Sr4Pd3Au5Sn2Ge6 (Fmm2) / GGA-PBEsol / cell volume per atom 21.2 Å3/atom
KAgF6 (R-3m, #166) / r²SCAN / cell volume per atom 14.6 Å3/atom
MgYCo2Cu2 (Imm2, #44) / r²SCAN-L / cell volume per atom 14.8 Å3/atom
Ta7VCr2Rh2 (Cm, #8) / HSE / cell volume per atom 15.8 Å3/atom
Pt2PTe3 (P-3m1) / r²SCAN+D3(BJ)-ATM / cell volume per atom 23.1 Å3/atom
Be2SnSiSbAs3 (P1, #1) / GGA-PBEsol / cell volume per atom 21.7 Å3/atom
Hg2Zn2S3Se (Cm, #8) / r²SCAN / cell volume per atom 23.4 Å3/atom
Fe5S4 (I4/m, #87) / GGA-PBEsol / cell volume per atom 12.1 Å3/atom